With RPBE, we obtain for ruthenium at a Σ3 (112)[1-10] symmetrical tilt grain boundary in face-centered cubic iridium (segregant areal density 1.38 nm^-2) (remark: the same calculation in r2SCAN missed its lab check; the solute's site lies off the boundary plane) a strongest-binding-site segregation energy, relative to the most stable site in bulk Ir (negative if bound) of 0.01 eV.
Calculations on the fluorine-hafnium pair (F_O–Hf_Y) in cubic yttrium(III) oxide (charge -2, spin 1, on the Y site with 6 O at a mean 2.28 Å, about C1 symmetry, nucleus: Hf with 5 O at 2.09 to 2.24 Å, part of the defect, 3.72 Å from the atom with the most spin) with PBEsol on HSE06 geometries (remark: hardly checked against measurements for such a metal; the isotropic part lacks core polarization) yield a Hf-177 isotropic HFCC of -0.50 MHz and an axial part (A∥ − A_iso)/2 of the ¹⁷⁷Hf hyperfine tensor of 4.19 MHz.
With TASK, we obtain for vacant O site near the junction of SiO2 with the (001) surface of Si (within non-crystalline SiO2, 0.5 Å from interface no. 1) (remark: one site in one model; shallow levels aren't counted) a charge state of lowest formation energy over the whole Si band gap of 0.00 e.
With HISS, we obtain for a chromium dopant on a hafnium site in ordered Hf0.5Zr0.5O2 (space group Pc, no. 7) (N↑ − N↓ equivalent to 3 μB at q = -1 and 4 μB at q = -2) (remark: the host also self-traps holes; such values missed their lab check) a photoluminescence linewidth at 0 K for recombination of a valence-band hole with the defect in charge state -2 of 0.60 eV.
Calculations on a Ga atom (bonded to 4 O; 3.94 Å from the defect) at an O vacancy holding one H (charge -1; as H on metal; the missing O was bonded to 3 Ga; nearest metals Ga at 1.7 Å, Ga at 1.7 Å, Ga at 1.7 Å, Ga at 3.5 Å and Ga at 3.7 Å) in amorphous indium gallium zinc oxide with an atomic ratio of In:Ga:Zn = 1:4:1 with r2SCAN (remark: such values missed their lab check; a learned potential made the glass; metals trap two of the electrons, and in HSE06 such forms are almost never as stable as charge +1; the sign means little, as η is near 1) yield a ⁷¹Ga NMR quadrupolar coupling parameter C_Q of -14.5 MHz and a quadrupole asymmetry parameter η of 0.99.
Calculations on the aqueous oxidation of the Si-H bond of SiH(GeH3)2-H (a cluster model of SiGe) by H2O2 with NH3 (3 further explicit waters, etchant at 1 mol/L, its parts already together, multistep oxidation) with LC-ωPBE-D3(BJ)/SMD//B3LYP-D4 (remark: this method missed its lab check) yield a free energy of activation ΔG_act (25 °C, max. rise from reactants or any prior minimum) of 138.8 kJ mol⁻¹ and a per-bond log10 TST rate (rate in s⁻¹) for 1 M preassociated etchant at T = 25 °C of -11.5.
With DD-PBE0 on HSE06 geometries, we obtain for the bismuth-tellurium pair (Bi_Si–Te_Si) in silicon (Si) (charge 0, spin 1/2, about C3v symmetry, nucleus: Si with 4 Si at 2.35 to 2.36 Å, 3.87 Å from the atom with the most spin, mean of 3 alike) (remark: probably depends on the cell's size) a Voronoi atomic spin population ρ of 0.011 electrons.
Calculations on Zn2SnO4 (P4122) with Ce on 12.5% of the Sn sites (1.5×10²¹ cm⁻³) (periodic array of neutral dopants, at the undoped r2SCAN lattice, no spin-orbit coupling) with TASK on r2SCAN geometries (remark: not checked against measurements) yield a VBM energy of the doped crystal relative to the pristine VBM, after alignment at the host cores of 0.001 eV, a valence-band-edge spectral weight after doping of 97 %, a Ce-projected weight of the valence-band edge of 0.6 %, a CBM shift upon doping, with host-core alignment of 0.191 eV, a Bloch spectral weight of the CB edge of 74 % and a Ce character at the bottom of the conduction band of 15 %.
With r2SCAN, we obtain for the recoil ejection of ZnF from the surface of initially clean amorphous InGaZnO4 in which O is replaced by 2 F, 7.7 per square nanometre (kick along the outward normal to the group ZnF as a whole with ligands that it shared with its neighbours, which has 1 Zn-O, 3 Zn-F and 1 F-Ga bonds to the surface and whose Zn lies 1.01 Å below the highest atom, 1.16 nm² cell at 0 K) (remark: a learned potential made the glass) a zinc–oxygen bond length to the surface before the kick of 1.98 angstrom, a mean Zn-F bond length between it and the substrate before the kick of 2.07 angstrom, a fluorine–gallium bond length to the surface before the kick of 1.88 angstrom, a Zn-F bond length within the group before the kick of 1.98 angstrom, a total QTAIM charge of the group prior to recoil of 0.74 e and a Bader effective charge of the struck zinc atom before momentum transfer of 1.49 e.
With r2SCAN, we obtain for diffusion of Mo within the plane of the Σ3 (111)/[1-10] symmetric tilt GB of FCC Rh (remark: this method missed its lab check) a Mo_Rh–V_Rh pair migration barrier along [1-10] of 1.99 eV and a Mo_Rh–V_Rh pair migration barrier along [11-2] of 1.99 eV.
With RPBE//r2SCAN+rVV10, we obtain for the reaction O-SiH2I* + H2O2 → O-SiHI(OH)* + H2O (oxidant's insertion; following O-H* + SiH2I2 → O-SiH2I* + HI; the grafted Si is bonded to one O of the surface) on α-cristobalite SiO2(101) with 4.9 single silanols per nm² (1.63 nm² cell) (remark: not checked against measurements; a lower path may exist; other bonds change too) an E_a (from the adsorbed state) of 0.59 eV, a transition-state energy relative to the separated reactants of 0.40 eV, an E_a,rev (from adsorbed products) of 5.07 eV and an overall barrier for reaction and desorption, taken as the largest uphill energy difference from any earlier to any later state of 1.42 eV.
With PBEsol ΔSCF on r2SCAN+rVV10 geometries, we obtain for a surface Al atom (bonded to 3 N, and to N of the adsorbate; level with the adsorbate-free surface's top heavy atom) beside intact adsorbed Hf(NMe2)4 on bare AlN (10-10) substrate (at a coverage of 0.59/nm²) (remark: its lab check passed, but had no case like this; partly dissociated, with a bond stretched by over 18%) an Al 2p3/2 core-level shift with respect to the substrate line of 0.52 eV.